According to r2SCAN+D3(BJ), SnKSe₂S (space group P1̄, #2) has a formation energy per atom of -0.8 eV/atom.

According to DFT (LDA), D022 TaPt3 (space group I4/mmm) has a formation energy per atom of -0.7 eV/atom.

According to rSCAN, MoMg₂O₅ (space group Cmcm, #63) (remark: doubtful: it includes the strain energy of another functional's geometry) has a formation energy per atom of -2.6 eV/atom.

At the hybrid DFT (HSE06) level, In4Al2AsP5 (space group P3m1) shows a formation energy per atom of -0.4 eV/atom.

At the DFT-PBEsol level, InZr₃ (space group Pm3̄n, #223) shows a formation energy per atom of -0.3 eV/atom.

According to HSE06+D3(BJ), NbOFBr₂ (space group C2, #5) has a formation energy per atom of -2.0 eV/atom.

According to SCAN, In4NP2Bi (space group P3m1) (remark: doubtful: it includes the strain energy of another functional's geometry) has a formation energy per atom of 0.0 eV/atom.

At the LAK level, CuBa₂ (space group Amm2, #38) (remark: doubtful: it includes the strain energy of another functional's geometry) shows a formation energy per atom of 0.1 eV/atom.

At the PET-MAD-S 1.6 (machine-learned potential) level, KCsSeS (space group P3m1, #156) shows a formation energy per atom of -1.1 eV/atom.

According to WC, Ba6GeO8 (space group Fm-3m) (remark: doubtful: it includes the strain energy of another functional's geometry) has a formation energy per atom of -2.3 eV/atom.

According to DFT (r2SCAN), Ga6PAs5 (space group C222) has a formation energy per atom of -0.5 eV/atom.

According to DFT (r2SCAN), TaNb2Al9 (space group Fmmm) has a formation energy per atom of -0.4 eV/atom.